Computed values

compound; symmetry; method; net moment [μB per atom]
TiMnCu2O6; Ibca, no. 73; r2SCAN+U; 0.00